Simulation summary

At the r2SCAN on HSE06 geometries level, Zr-site Tc in baddeleyite (ZrO2) (charge 0, spin 3/2, about C1 symmetry, nucleus: Zr with 7 O at 2.05 to 2.26 Å, 3.19 Å from the atom with the most spin) (remark: hardly checked against measurements for such a metal; the isotropic part is numerically unsure by about 3 MHz; the isotropic part lacks core polarization; in a test radical the isotropic part was over 25% off the all-electron value) shows a ⁹¹Zr isotropic hyperfine coupling constant of -6.08 MHz.
At the r2SCAN on HSE06 geometries level, O-site N in zircon (ZrSiO4) (charge +2, spin 1/2, about C1 symmetry, nucleus: Zr with 8 O at 2.04 to 2.53 Å, 3.43 Å from the atom with the most spin) (remark: a lower, rearranged state exists; the isotropic part is numerically unsure by about 3 MHz; the isotropic part lacks core polarization; in a test radical the isotropic part was over 25% off the all-electron value) shows a ⁹¹Zr isotropic hyperfine coupling constant of -3.40 MHz.
At the DD-PBE0 on HSE06 geometries level, a pair made of Al-site Mg and Al-site Zr in wurtzite AlN (P63mc) (charge -1, spin 1/2, about Cs symmetry, nucleus: Zr with 5 N at 1.99 to 2.73 Å, part of the defect and with the most spin) (remark: hardly checked against measurements for such a metal; much of the isotropic part may be the PAW potential's error; the isotropic part is numerically unsure by about 3 MHz; the orbital term is left out, and may be large; the isotropic part lacks core polarization) shows a ⁹¹Zr isotropic hyperfine coupling constant of 108 MHz.
According to HSE06 hybrid DFT, a pair made of O-site C and Hf-site La in hafnium zirconium oxide (HfZrO4) (Pc) (polar orthorhombic phase, Hf and Zr in alternate (001) planes, charge 0, spin 1/2, on the O site with 2 Hf and 2 Zr at a mean 2.19 Å, about C1 symmetry, nucleus: Zr with 6 O at 2.05 to 2.18 Å and 1 C at 2.59 Å, 2.59 Å from the atom with the most spin) (remark: this charge is never the stable one; the isotropic part is numerically unsure by about 3 MHz; the isotropic part lacks core polarization) has a ⁹¹Zr isotropic hyperfine coupling constant of -36.2 MHz.
At the DD-PBE0 on HSE06 geometries level, a pair made of Hf-site Ta and Hf-site Zr in hafnium oxide (HfO2) (Pca21) (charge 0, spin 1/2, about C1 symmetry, nucleus: Zr with 7 O at 2.04 to 2.28 Å, part of the defect, 3.77 Å from the atom with the most spin) (remark: hardly checked against measurements for such a metal; the isotropic part is numerically unsure by about 3 MHz; the electron may be partly the host's own; the isotropic part lacks core polarization) shows a ⁹¹Zr isotropic hyperfine coupling constant of 5.01 MHz.